Simulation summary

crystal & space group & method & remark & result \\
\hline
h-InMnO3 & P63cm & r2SCAN & - & average spin moment ms per Mn site including the moments it induces 3.82 Bohr magnetons \\
NiTiSb & F-43m & r2SCAN & - & average spin moment ms per Ti site including the moments it induces 0.57 Bohr magnetons \\
La2CoMnO6 & P21/c & r²SCAN+U & - & average spin moment ms per Co site including the moments it induces 3 Bohr magnetons; average spin moment ms per Mn site including the moments it induces 3 Bohr magnetons \\
Cd2AgK3F9 & P-3m1 & r2SCAN & - & average spin moment ms per Ag site including the moments it induces 1 Bohr magnetons \\
PaMnSi2O8 & I-4m2 & r2SCAN & - & average spin moment ms per Mn site including the moments it induces 3.99 Bohr magnetons \\
CuF2·2H2O & C2/m & r²SCAN+U+rVV10 & - & average spin moment ms per Cu site including the moments it induces 1 Bohr magnetons \\
FeCo3Cs2F12 & R-3m & r2SCAN & - & average spin moment ms per Co site including the moments it induces 3.29 Bohr magnetons; average spin moment ms per Fe site including the moments it induces 4.88 Bohr magnetons \\
IrAgTeO6 & P-31c & r2SCAN & - & average spin moment ms per Ir site including the moments it induces 1.79 Bohr magnetons \\
humboldtine (FeC2O4·2H2O) & - & r²SCAN+U+rVV10 & - & average spin moment ms per Fe site including the moments it induces 4 Bohr magnetons \\
FeCuPb2Sr2O6 & Pnc2 & r2SCAN & - & average spin moment ms per Fe site including the moments it induces 4.74 Bohr magnetons \\
Mg4MnN4 & P-1 & r2SCAN & - & average spin moment ms per Mn site including the moments it induces 3 Bohr magnetons \\
Ti2VZn & P4/mmm & r2SCAN & - & average spin moment ms per V site including the moments it induces 2.44 Bohr magnetons \\
Nb7Co6 & R-3m & r2SCAN & - & average spin moment ms per Co site including the moments it induces 0.94 Bohr magnetons \\
PdVTi2 & P4/mmm & r2SCAN & With all its spins parallel, the crystal lies 17 meV per spin above this order in r2SCAN, which is far more than in the model. So its spins don't follow the model, and none of these values can be relied on & average spin moment ms per V site including the moments it induces 1.04 Bohr magnetons \\
GdLa5N6 & P1 & r2SCAN & - & average spin moment ms per Gd site including the moments it induces 7 Bohr magnetons \\
LaNiIrGe2 & I-4m2 & r2SCAN & - & average spin moment ms per Ni site including the moments it induces 0.85 Bohr magnetons \\
RuScCa2O6 & P21/c & r2SCAN & - & average spin moment ms per Ru site including the moments it induces 2.9 Bohr magnetons \\
Li2EuGeO4 & I-42m & r²SCAN+U & - & average spin moment ms per Eu site including the moments it induces 7 Bohr magnetons \\
IrEuSi3 & I4mm & r²SCAN+U & - & average spin moment ms per Eu site including the moments it induces 6.9 Bohr magnetons \\
FeTlF3 & Cmmm & r²SCAN+U & - & average spin moment ms per Fe site including the moments it induces 4 Bohr magnetons \\
NbLiKBr6 & C2/c & r²SCAN+rVV10 & - & average spin moment ms per Nb site including the moments it induces 1 Bohr magnetons \\
IrYLaO6 & P-31c & r2SCAN & - & average spin moment ms per Ir site including the moments it induces 3 Bohr magnetons \\
NbCrF6 & P-1 & r²SCAN+U & - & average spin moment ms per Cr site including the moments it induces 4 Bohr magnetons; average spin moment ms per Nb site including the moments it induces 1 Bohr magnetons \\
CoScH3 & Cmcm & r2SCAN & - & average spin moment ms per Co site including the moments it induces 0.72 Bohr magnetons \\
Bi4EuSr & Amm2 & r²SCAN+U & - & average spin moment ms per Eu site including the moments it induces 6.99 Bohr magnetons \\
La3WO7 & P21/m & r2SCAN & - & average spin moment ms per W site including the moments it induces 0.64 Bohr magnetons \\
MnSr4N4 & P-1 & r2SCAN & With all its spins parallel, the crystal lies 42 meV per spin above this order in r2SCAN, which is far more than in the model. So its spins don't follow the model, and none of these values can be relied on & average spin moment ms per Mn site including the moments it induces 1.78 Bohr magnetons \\
ReNiAcO6 & P312 & r²SCAN+U & - & average spin moment ms per Ni site including the moments it induces 2 Bohr magnetons \\
PdBaAsO6 & P312 & r2SCAN & - & average spin moment ms per Pd site including the moments it induces 0.99 Bohr magnetons \\
Sr2NiB2O6 & C2/m & r²SCAN+U & - & average spin moment ms per Ni site including the moments it induces 2 Bohr magnetons \\
MnMoV4 & P4/mmm & r2SCAN & - & average spin moment ms per Mn site including the moments it induces 2.01 Bohr magnetons \\
Nb2CrO6 & C2/c & r2SCAN & - & average spin moment ms per Cr site including the moments it induces 3.95 Bohr magnetons \\